When brittle cleavage parallel to the (01-12) crystallographic plane of SiO2 (space group P3_121) (α-quartz-type, split at a 0.23 Å interlayer spacing, exposing O on one half and Si on the other) is calculated with r2SCAN meta-GGA (remark: the indices depend on the axes' setting, which may be turned 180° about c from the usual one), the largest site magnetic moment with the two halves pulled rigidly apart by 1.4 Å is 0.37 μB, the largest site magnetic moment with the two halves pulled rigidly apart by 2.6 Å is 0.70 μB and the largest site magnetic moment with the two halves pulled rigidly apart by 3.6 Å is 0.72 μB.